zinc-blende InP (F-43m), -0.5% uniaxial strain along [110]
functional: PBE0
theoretical band gap: 1.99 eV
lab value: unstrained InP (F-43m): band gap 1.34 eV (298 K)

Fe2Cs2As2O9 (P-1, no. 2)
functional: PBE+U
net magnetic moment: 0.00 μB per atom

MoRuSi4 (Cmme, no. 67), in the NbMoSi4 lattice
functional: LDA
density of states within about 0.4 eV of the Fermi level: 0.224 states/eV per atom

B1 YN
functional: PBE
shear modulus (Hill average): 120.9 GPa
Young's modulus (Hill average): 289.5 GPa
elastic constant C11: 314.5 GPa
elastic constant C12: 81.62 GPa
elastic constant C44: 124.0 GPa

HgCd4Te5 (Imm2, no. 44)
functional: Stillinger-Weber (force field)
shear modulus (Hill average): 18.73 GPa
Young's modulus (Hill average): 49.00 GPa

Zn2Hg2MgS5 (Imm2, no. 44)
functional: r2SCAN
theoretical smallest direct gap: 1.447 eV

NiF2, freestanding sheet
functional: LDA
largest spin moment on one atom: 1.651 μB

BiSbTe3, freestanding sheet
functional: r2SCAN+D3(BJ)
electron affinity: 4.38 eV

beta′-RuTa, +3.6% axial strain along [100] at fixed cross-section
functional: PBE
density of states within about 0.2 eV of the Fermi level: 1.073 states/eV per atom
mean Fermi velocity: 4.395 10⁵ m/s
energy relative to the unstrained cell: 21.47 meV/atom
uniaxial stress, positive in tension: 11.72 GPa

Mo6TiPt (Pm-3)
functional: PET-OMAD-S (machine-learned potential)
volume: 15.4 Å³ per atom

ReTiS2Se2 (R3m, no. 160), in the WReS2Se2 lattice
functional: PBE+D3(BJ)
density of states within about 0.2 eV of the Fermi level: 0.809 states/eV per atom

SnSi9 (R3m, no. 160), in the GeSi9 lattice
functional: PBE
density of states within about 0.2 eV of the Fermi level: 0.081 states/eV per atom

Cr2ZnO2Se2 (Cm, no. 8), nonmagnetic calculation
functional: PBE
remark: doubtful: it includes the strain energy of another functional's geometry
energy relative to the ferromagnetic start: 808.8 meV per Cr atom

NbY3O7 (Cmmm, no. 65), at 10 GPa
functional: r2SCAN
lattice constant a: 7.169 Å
lattice constant b: 10.30 Å
lattice constant c: 3.783 Å
density: 5.605 g/cm³
mean distance to the nearest neighbour: 2.060 Å
shortest distance from Nb to its first shell of neighbours: 1.891 Å

Ta3VO8 (Immm), at 20 GPa
functional: PBEsol
lattice constant a: 5.745 Å
lattice constant b: 6.683 Å
lattice constant c: 6.606 Å
density: 9.453 g/cm³
mean distance to the nearest neighbour: 1.945 Å
mean distance from the V site to its 6 nearest neighbours: 1.946 Å

G-phase Ni16Ti6Ge7
functional: PET-MAD-S 1.6 (machine-learned potential)
volume: 12.4 Å³ per atom